Computed values

r²SCAN gives a neutral missing calcium atom in tetragonal CaY3Ag4 in P4/mmm (cell size N_atoms = 32) a DOS within ~0.4 eV of EF of 0.719 states/eV per atom. WC predicts that tetragonal Mg3AuZn2 in P4/mmm has a DOS within ~0.2 eV of EF of 0.285 states/eV per atom. r²SCAN gives a neutral Mn interstitial in Rb2Mn3S4 in C2/m (36-atom cell, from the pure elements) (remark: not the ground state; doubtful: it includes the strain energy of another functional's geometry) an E_f of 1.4 eV. r²SCAN gives a neutral carbon interstitial in trigonal SrLaAg2Ge2 in P-3m1 (24-atom host supercell, chemical potentials taken from the elemental phases) (remark: doubtful: it includes the strain energy of another functional's geometry) an E_f of 1.9 eV. MACE-MPA-0 (machine-learned potential) gives copper at the chromium position in orthorhombic MgCrPd6 in Pmmm (substituted fraction x = 1/4) a substitution energy of 0.1 eV. DFT-LDA predicts that a sheet of InS in R-3m (3 layers) has an electron affinity χ of 5.1 eV. SG4 gives a film, in (101) orientation, of Ca3La4 (t_film ≈ 11 Å, surface ∥ parent {771}_cubic) a DOS within ~0.2 eV of EF of 1.473 states/eV per atom. HSEsol predicts that a film, in (110) orientation, of HfPd2Sn (thickness ~9 Å, Zr replacing the outermost Hf atoms) has a DOS within ~0.2 eV of EF of 0.442 states/eV per atom.